{"compound": "Ta9VO25", "space_group": "I-4", "system": "O vacancy, site 8g at 0.18 0.78 0.01", "method": "DD-RSH-CAM", "remark": "further charges may be stable", "double donor level (2+/1+) above Ev [eV]": 3.11, "double donor level (2+/1+) below Ec [eV]": 2.18}
{"compound": "Hg3Se2Cl2", "space_group": "I213", "system": "Cl on Se's site", "method": "r2SCAN+rVV10 with HSE06 band edges", "transition level (1+/1−) above Ev [eV]": 2.10, "transition level (1+/1−) below Ec [eV]": 0.79}
{"compound": "RbYS2", "space_group": "R-3m, no. 166", "system": "rubidium interstitial", "method": "r2SCAN+rVV10 with HSE06 band edges", "donor level (1+/0) above Ev [eV]": 3.20, "donor level (1+/0) below Ec [eV]": 0.07}
{"compound": "CuGaSeS", "space_group": "I212121, no. 24", "system": "vacancy on the gallium sublattice", "method": "r2SCAN with HSE06 band edges", "remark": "further charges may be stable", "triple acceptor level (2−/3−) above Ev [eV]": 0.87, "triple acceptor level (2−/3−) below Ec [eV]": 0.88}